DFT results

Crystal; Symmetry; Case; Method; Calculated band gap [eV]; observed
tetragonal strontium hafnate; -; +2% equibiaxial strain in (001); optB88-vdW; 4.04; unstrained SrHfO3 (cubic perovskite, Pm-3m): band gap 6.1 eV
WPd3; I4/mmm; on the lattice of NbPd3; HSE06; 0.00; -
Zn2Al7; P-31m; -; HSE06; 0.00; -
Mg3BN3; P63/mmc; +1% biaxial strain in the (11-20) plane; HSE06; 2.59; -